Calculated properties

r2SCAN + T-matrix and Boltzmann transport gives Rh_Zn in wurtzite ZnO (P63mc) (defect conc. 1E20/cm³, zero charge, 3 unpaired e⁻) (remark: this method missed its lab check; leaves out scattering by the defect's spin or reorientation) an average defect scattering rate of 1.5 THz phonons from mass contrast alone of 0.42 ns⁻¹, an average defect scattering rate of 2 THz phonons from mass contrast alone of 2.0 ns⁻¹, an average defect scattering rate of 3 THz phonons from mass contrast alone of 15 ns⁻¹ and an average defect scattering rate of 4 THz phonons from mass contrast alone of 12 ns⁻¹.
r2SCAN meta-GGA gives C_B–Si_B in h-BN (at the measured lattice, charge +1, C1 symmetry, atom: the defect's C, with 3 N as neighbours) a largest eigenvalue of the on-site force-constant matrix (all other atoms held fixed) of 69.1 eV/Å², a self-force constant along the middle principal axis with the rest of the lattice frozen of 61.9 eV/Å² and a minimum principal value of the onsite force-constant tensor Φ_ii (all other atoms clamped) of 19.7 eV/Å².
HSE06 hybrid DFT gives P on S's site in free-standing monolayer WS2 (2H) under 2% biaxial tension (remark: such sites, shapes and spins missed their lab check) a total spin magnetisation (q = +1) of 0.0 μB, a minimum P–W distance for defect charge +1 of 2.40 Å, a Bader (QTAIM) charge of the P atom, q = +1 of -0.52 e, a total spin magnetisation (q = 0) of 1 μB, a minimum P–W distance for defect charge 0 of 2.40 Å and a Bader (QTAIM) charge of the P atom, q = 0 of -0.53 e.
RPBE//r2SCAN+rVV10 predicts that the etch step (*Ge)(*GeH)2Ge• + CF4(g) → (*Ge)(*GeH)2GeF + CF3(g) (the dangling bond taking F from CF4) on H-covered Ge(110) with one adatom bound to each topmost Ge (1.36 nm² surface cell) (remark: not checked against measurements) has an adsorption energy ΔE_ads of the unreacted species (more negative = more strongly bound) of 0.04 eV, a net energy change from isolated reactants to isolated products of 0.63 eV, a reaction energy from separated reactants to adsorbed products of 0.76 eV and a desorption energy of the gas-phase product of -0.13 eV.
RPBE predicts that a Si dangling bond back-bonded to two C and one O near the SiO2/3C-SiC(001) interface (0.8 Å into the 3C-SiC from interface 1, total charge 0, reaction: Si• + H2O → Si-OH + H) (remark: one path at one site in one model; the bonds that change differ from those named; the products have a lower arrangement; not checked against measurements) has a final-state energy relative to the isolated neutral dangling bond and gas-phase H2O of 2.48 eV.
DFT-LDA gives a two-dimensional TiOF2 monolayer with the NbOI2-type lattice (optimized after seeding polar displacements) (remark: not checked against measurements; the polar form is unstable; another form is lower than the polar one) a metal-oxygen chain-axis lattice constant of 3.697 Å, a lattice constant along the halogen-bridged axis of 6.018 Å, a vertical centre-to-centre distance between the highest and lowest atoms of 2.46 Å, a metal dimerization d_long − d_short across the halogen bridges of 0.000 Å, an in-plane polarization P_2D of 218 pC/m and a metal-ion effective charge averaged over its polar off-centering of 9.8 e.
RPBE gives an undercoordinated As atom with a dangling bond and back bonds to two Ga and one In near the interface between Al2O3 and (110) In0.5Ga0.5As (1.0 Å into the In0.5Ga0.5As from interface 1, the upper (110) face of In0.5Ga0.5As against Al2O3, total charge 0, reaction: As• + H2O → As-OH + H) (remark: one path at one site in one model; the released atom ends up bonded, not free; an end point may not be fully relaxed; the climb out of an intermediate well exceeds this barrier; more than one step, with one saddle converged; not checked against measurements) an activation energy for the reverse reaction, E_a,r of 0.12 eV.
HSE06 on r2SCAN+rVV10 geometries predicts that a free-standing (001) slab of polar orthorhombic (Pca21) ZrO2 with 3 cation layers (polar axis [001], no adsorbates) (remark: this method missed its lab check; it may have no barrier to the lower form; only metastable; the k-mesh can miss a band edge) has a bulk-referenced ionization potential of the positively polarized surface of 6.93 eV and an ionisation energy from the bulk band edge (polarisation's negative face) of 9.38 eV.
HSE06 hybrid DFT gives Sb_Al in InAl3P4 (P-43m) (ordered alloy, elemental reference states for all atomic chemical potentials) (remark: not checked against measurements) a formation energy with the Fermi level at midgap of 3.14 eV, an equilibrium charge state for a mid-gap Fermi level of 1 e, a formation energy in the +2 charge state with the Fermi level at the valence band maximum of 0.78 eV, a formation energy in the +1 charge state with the Fermi level at the valence band maximum of 1.94 eV, a formation energy in the 0 charge state with the Fermi level at the valence band maximum of 3.49 eV and a formation energy in the -1 charge state with the Fermi level at the valence band maximum of 5.82 eV.
LAK on r2SCAN geometries predicts that an In atom (bonded to 5 O; 3.38 Å from the defect) at an O vacancy with one H 2.1 Å away (charge -1; as H on metal; the missing O was bonded to 2 In and 1 Ga; the metals nearest to the vacant site are Ga at 1.6 Å, In at 2.0 Å, In at 2.2 Å, In at 3.7 Å and Ga at 3.7 Å) in amorphous ternary oxide containing indium and gallium in a mole ratio of 1 to 1 (remark: such values missed their lab check, which had only other elements; a learned potential made the glass; it may ionize in a larger cell; metals trap two of the electrons, and in HSE06 such forms are almost never as stable as charge +1) has a ¹¹⁵In NMR quadrupolar coupling parameter C_Q of 173 MHz.
PBEsol on HSE06 geometries predicts that Ga_In–N_O in cubic In2O3 (charge +3, spin 1, on the In site with 6 O at a mean 2.19 Å, about C1 symmetry, nucleus: In with 5 O at 2.09 to 2.17 Å, 2.87 Å from the atom with the most spin) (remark: the ground state is unsure; the isotropic part lacks core polarization) has a Fermi contact hyperfine parameter a of ¹¹⁵In of -0.54 MHz and an axial hyperfine parameter b for indium-115 (with A∥ = a + 2b) of 2.96 MHz.
PBE0-D3(BJ) on r2SCAN+rVV10 geometries predicts that one He atom in amorphous phase of GeSe (single-cell bottleneck, center-to-nearest-atom distance 1.94 Å in the pristine glass, closest approach 2.47 Å between He and Ge) (remark: not checked against measurements; a learned potential made the glass) has an E_a for permeation (highest transition state on the easiest route through the glass vs. the free gas) of 0.74 eV and an energy barrier for diffusion along the easiest path through the glass (highest point minus lowest-energy site) of 0.58 eV.
PBEsol ΔSCF on r2SCAN+rVV10 geometries predicts that a surface Al atom (bonded to 3 N, and to C of the adsorbate; 0.1 Å above the adsorbate-free surface's top heavy atom) beside intact adsorbed AlEt3 on bare AlN(10-10) surface (adsorbed at a surface density of 1.08 × 10¹⁴ per cm²) (remark: its lab check passed, but had no case like this; partly dissociated, with a bond stretched by over 18%; at best metastable, as a reacted form is lower) has an Al 2p3/2 core-level shift with respect to the substrate line of 0.54 eV.
HSE06 hybrid DFT predicts that N_O–W_Hf in HfZrO4 (Pc) (polar orthorhombic phase, Hf and Zr in alternate (001) planes, charge -1, spin 1, on the O site with 2 Hf and 2 Zr at a mean 2.19 Å, about C1 symmetry, nucleus: Zr with 6 O at 2.11 to 2.33 Å and 1 N at 2.18 Å, 3.35 Å from the atom with the most spin) (remark: hardly checked against measurements for such a metal; the isotropic part is numerically unsure by about 3 MHz; the isotropic part lacks core polarization) has a ⁹¹Zr hyperfine interaction tensor eigenvalue closest to zero of -7.79 MHz, an intermediate-magnitude principal value of the ⁹¹Zr hyperfine tensor of -8.50 MHz and a zirconium-91 principal hyperfine coupling (largest in magnitude) of -10.2 MHz.
r2SCAN meta-GGA predicts that an O atom (bonded to 1 In, 2 Ga and 1 Zn; 3.05 Å from the defect) at interstitial H (charge -1; as a hydroxyl; nearest metals Zn at 2.3 Å, In at 2.5 Å, Zn at 2.6 Å, In at 2.8 Å and In at 2.8 Å) in non-crystalline In–Ga–Zn oxide with [In]:[Ga]:[Zn] = 2:1:3 (remark: not checked against measurements; a learned potential made the glass; it may ionize in a larger cell; metals trap two of the electrons, and in HSE06 such forms are almost never as stable as charge +1; without the cell's charged background, about 0.2 eV higher per unit of positive charge; with the core hole its sign may differ) has an initial-state O 1s binding energy relative to the average for oxygen in the defect-free film of 0.78 eV and a defect-induced initial-state shift in the O 1s binding energy of the same atom of 0.11 eV.
optB88-vdW//rev-vdW-DF2 gives CoH(PF3)4(g) + 1/4 HCHO(g) = Co(s) + 4 PF3(g) + 1/4 CH4(g) + 1/4 H2O(g) (remark: this method missed its lab check, putting depositions too far uphill) an electronic energy of reaction of 1.47 eV, a reaction free energy ΔG(T = 200 °C, p_i = 1 bar for each gas) of -1.21 eV, a reaction free energy ΔG(T = 300 °C, p_i = 1 bar for each gas) of -1.73 eV and a reaction free energy ΔG(T = 400 °C, p_i = 1 bar for each gas) of -2.24 eV.
DFT (PBEsol) gives the band of the antisymmetric C-H stretch of CH3 bonded to C (2 modes per cell) at the reacting site after the step N-H* + Ru(EtCp)(dmpd) → N-Ru(EtCp)* + Hdmpd (dmpd = 2,4-dimethylpentadienyl) on β-Si3N4(0001) (NH2: 6.0 nm⁻², NH: 6.0 nm⁻²) (cell area 1.5 nm²) (remark: such values missed their lab check in r2SCAN+rVV10; the product may have lower forms) an intensity-weighted harmonic frequency ΣI_iω_i/ΣI_i of 3025 1/cm.
r2SCAN with HSE06 band edges predicts that Li_i in tausonite (SrTiO3) (growth conditions chosen to minimise the dopant's formation energy, Li chemical potential -0.44 eV referenced to the element) (remark: a lower state may be missing; not checked against measurements) has a formation energy in the +1 charge state with the Fermi level at the valence band maximum of -1.93 eV and a formation energy with the Fermi level at midgap of -0.26 eV.
a mean-field microkinetic model on RPBE//rev-vdW-DF2 (worse than guessing on published processes) gives thermal (plasma-free) ALD of W on the (110) face of tungsten with each W((CH3)3CN)2(N(CH3)2)2 dose followed by a dose of O3 (doses: 10 Pa for 2 s then 100 Pa for 10 s, with 5 s purges) (remark: this model missed its lab check; the growth of metal is probably false, as such processes give oxides; the model has no sink for the precursor's carbon, so any that stays limits growth; saturation is unsure, as dense layers rebuild the surface; no growth of W, with solid WO3 favoured; that may be false, as this functional puts deposition too far uphill) a net W loading per cycle at T = 100 °C of 0.00 atoms/nm² and a net W loading per cycle at T = 200 °C of 0.00 atoms/nm².
transition-state theory with Eckart tunneling on PBE0-D3(BJ)//ωB97X-D3(BJ) predicts that the gas-phase ligand-exchange reaction Mo(CH3)3Cl2 + Al(CH3)3 → Mo(CH3)4Cl + Al(CH3)2Cl (remark: not checked against measurements; a lower saddle may exist; overstated, as the saddle lies below the reactants) has a log₁₀[k_∞(100 °C)/(cm³ molec⁻¹ s⁻¹)] of -14.5, a log₁₀[k_∞(200 °C)/(cm³ molec⁻¹ s⁻¹)] of -14.6, a log₁₀[k_∞(300 °C)/(cm³ molec⁻¹ s⁻¹)] of -14.6 and a log₁₀[k_∞(400 °C)/(cm³ molec⁻¹ s⁻¹)] of -14.6.
r2SCAN+rVV10 gives polar orthorhombic (Pca21) ZrO2 with Nd on 6.25% of the cation sites and compensating vacancies on 1.56% of the O sites ((111) film at +2% biaxial strain, one quasi-random Zr30Nd2O63 cell, uniform polarization reversal through the tetragonal structure) (remark: not checked against measurements; probably an upper bound; the tetragonal structure is distorted) a ferroelectric switching barrier of 27.8 meV per formula unit.
optB88-vdW//rev-vdW-DF2 gives the reaction CH2C(O)CHC(CH)O* + O* → CH2C(O)CHC(C)O* + OH* on Rh(100) (remark: not checked against measurements) a reaction energy with each species adsorbed separately of -0.04 eV.
TASK on r2SCAN geometries predicts that Zn2SnO4 (P4122) with 6.25% W substitution for Zn (1.5×10²¹ cm⁻³) (dopants: neutral and periodic, site neighbors: 6 O, lattice: undoped r2SCAN, site symmetry: 2, SOC: off) (remark: not checked against measurements) has a doping-induced valence-band-edge shift ΔE_v for the lowest split component (majority spin) of -0.454 eV, a weight of the valence band maximum (VBM) state in its lowest split level, majority spin of 10 %, a ΔE_VBM (doped − undoped, 2nd-lowest sublevel, maj. spin) of -0.092 eV, a spectral weight of the second-lowest VBM-derived level (majority spin) of 42 %, a doping-induced shift of the third-lowest split valence-band-edge level (majority spin) of 0.005 eV and a share of spectral weight in the third-lowest sublevel of the split VBM, majority spin of 30 %.
LAK on r2SCAN geometries gives a Zn atom (neighbours O at 1.88, 1.90, 1.92 and 2.21 Å; nearest metal Zn at 2.94 Å; 2.33 Å from the defect) at interstitial H (charge +1; as a hydroxyl; nearest metals Zn at 2.3 Å, Ga at 2.5 Å, Ga at 2.6 Å, Zn at 2.7 Å and Ga at 3.1 Å) in non-crystalline In–Ga–Zn oxide with [In]:[Ga]:[Zn] = 1:3:6 (remark: such values missed their lab check; a learned potential made the glass) a ⁶⁷Zn NMR quadrupolar coupling parameter C_Q of 38.5 MHz and an electric field gradient asymmetry parameter of 0.25.